Calculated properties

Compound & Space group & Method & Remark & Highest zone-center phonon [cm⁻¹] \\
\hline
RuCu₂Al₃ & P4/mmm & DFT (PBEsol) & without LO-TO splitting & 398 \\